Task: estimate the DFT-LDA result for an atomically thin sheet of InSbS (space group C2/m, No. 12) (1-layer).
Answer: ionisation energy 5.4 eV

Task: estimate the HSE06 hybrid DFT result for a (100) slab of AlSr₂GeAs (space group P2₁/m, No. 11) (14.6 Å slab).
Answer: ionisation energy 3.3 eV

Q: What does HSEsol give for a (100) slab of MgRb₂Cl₂Br₂ (space group I4/mmm, No. 139) (7.5 Å slab)?
A: The ionisation energy is 6.4 eV.

Task: estimate the HISS result for the (110) surface of AgAt (space group F-43m) (7.0 Å film).
Answer: ionisation energy 6.3 eV

Q: What does r2SCAN+D3(BJ) give for the (110) surface of LiBaGaP2 (space group C2/m) (7.6 Å film)?
A: The ionisation energy is 3.9 eV.

Task: estimate the BEEF-vdW result for a (100) slab of orthorhombic beryllium silicon nitride (space group Pna2₁, No. 33) (5.0 Å slab).
Answer: ionisation energy 5.9 eV

Q: What does mBEEF give for an atomically thin sheet of ZrHfSSe₃ (space group Cm, No. 8) (3-layer slab) (remark: doubtful)?
A: The ionisation energy is 6.3 eV.

Q: What does HISS give for a (010) slab of TaCuRb₂Se₄ (space group Fddd, No. 70) (13.8 Å slab)?
A: The ionisation energy is 5.3 eV.

Q: What does HISS give for a (001) slab of ZrCuNaTe₃ (space group Pnma, No. 62) (5.4 Å slab)?
A: The ionisation energy is 5.4 eV.

Q: What does DFT (PBEsol) give for the (100) surface of Ag2S3 (space group Fdd2) (9.0 Å film)?
A: The ionisation energy is 5.5 eV.

Task: estimate the HSE06 hybrid DFT result for a (110) slab of Nowotny–Juza lithium zinc arsenide (8.3 Å slab).
Answer: ionisation energy 4.4 eV

Q: What does rVV10 give for an atomically thin sheet of SnGeS₂Se₂ (space group P2₁/m, No. 11) (4-layer slab) (remark: doubtful: the cell may not be fully relaxed)?
A: The ionisation energy is 6.0 eV.

Q: What does HSE06 hybrid DFT give for a (010) slab of monoclinic BiBa₂SbO₆ (6.0 Å slab)?
A: The ionisation energy is 6.1 eV.

Q: What does HSEsol give for the (10-11) surface of Ti2Se3 (space group R-3c) (7.8 Å film)?
A: The ionisation energy is 5.1 eV.

Q: What does r2SCAN+D3(BJ)-ATM give for the (110) surface of Al2NP (space group Pmc21) (6.0 Å film)?
A: The ionisation energy is 5.8 eV.

Task: estimate the DFT-LDA result for an atomically thin sheet of GaInSeTe (space group P3m1, No. 156) (2-layer slab) (remark: doubtful).
Answer: ionisation energy 5.5 eV

Q: What does DFT (PBEsol) give for a sheet of ZrS2?
A: The ionisation energy is 6.4 eV.

Task: estimate the DFT (PBEsol) result for a (110) slab of ZnMgS₂ (space group I4̄2d, No. 122) (7.8 Å slab).
Answer: ionisation energy 6.3 eV

Q: What does r2SCAN meta-GGA give for the (11-20) surface of InAl2PSb2 (space group P3m1) (8.5 Å film)?
A: The ionisation energy is 5.2 eV.

Q: What does r2SCAN meta-GGA give for a (001) slab of Cd₂MgSSe₂ (space group Immm, No. 71) (11.7 Å slab)?
A: The ionisation energy is 5.6 eV.

Q: What does r2SCAN+D4 give for a (010) slab of double perovskite BiLuSr₂O₆ (5.9 Å slab)?
A: The ionisation energy is 5.0 eV.

Task: estimate the DFT (PBEsol) result for the (010) surface of Ba2AlSiP (space group P21/m) (4.3 Å film).
Answer: ionisation energy 2.2 eV

Q: What does DFT (PBEsol) give for the (11-20) surface of KZnSb (space group P63/mmc) (4.5 Å film)?
A: The ionisation energy is 3.7 eV.

Q: What does DFT-LDA give for a (100) slab of Pb₂MgSSe₂ (space group Imm2, No. 44) (4.1 Å slab)?
A: The ionisation energy is 5.1 eV.

Task: estimate the DFT (PBEsol) result for a (100) slab of AuYO (space group P4/nmm, No. 129) (3.8 Å slab).
Answer: ionisation energy 5.7 eV

Task: estimate the DFT-LDA result for a sheet of HfPtS3Se (space group Pm) (2 layers) (remark: doubtful).
Answer: ionisation energy 6.3 eV

Q: What does r2SCAN+D3(BJ) give for an atomically thin sheet of GaSF (space group Pnnm, No. 58) (2-layer slab)?
A: The ionisation energy is 8.8 eV.

Q: What does EV93 give for a (001) slab of nickel tantalate (NiTa₂O₆) (space group P4₂/mnm, No. 136) (18.0 Å slab)?
A: The ionisation energy is 6.1 eV.

Task: estimate the r2SCAN+rVV10+SOC result for a (100) slab of Sn₂Pb₂SeTe₃ (space group C2/m, No. 12) (21.8 Å slab).
Answer: ionisation energy 4.7 eV

Task: estimate the HSE06 hybrid DFT result for a (112̄0) slab of BiCuBa (space group P6̄m2, No. 187) (9.3 Å slab).
Answer: ionisation energy 3.4 eV

Q: What does HSEsol+SOC give for the (001) surface of In2BiTe (space group Cmcm) (12.3 Å film) (remark: doubtful: this k-mesh is coarse for a metal)?
A: The ionisation energy is 4.2 eV.

Q: What does r2SCAN meta-GGA give for a (110) slab of MoGeO₄ (space group I4₁md, No. 109) (4.5 Å slab)?
A: The ionisation energy is 7.2 eV.